Within DFT-r2SCAN, Ge on Si's site next to interstitial H in alpha-quartz SiO2 in P3221 (charge -1, C1 symmetry, local vibrational mode: the highest of 2, mainly a stretch of O-H) (remark: the structure may be metastable in r2SCAN) is found to have a kinetic energy distribution (KED) fraction for the H atom in the defect of 0.94, a fractional contribution to the kinetic energy of the mode from one oxygen atom located 0.98 Å from the defect hydrogen of 0.06 and a tilt of the defect H atom's oscillation direction away from the c-axis of 44 degrees. Within DFT-r2SCAN, Si_{Ga} in β-Ga2O3 in C2/m (charge +1, at a 4-fold site of Ga, Cs symmetry, local vibrational mode: the 2nd highest of 4) is found to have a kinetic energy distribution (KED) fraction for the Si atom in the defect of 0.40, a proportion of the vibrational mode's kinetic energy carried by an O neighbour 1.65 Å away from the Si of the defect (greater share of 2 such neighbours) of 0.28 and a fraction of the mode's kinetic energy on an O atom 1.65 Å from the defect's Si (smaller fraction of 2 such atoms) of 0.25.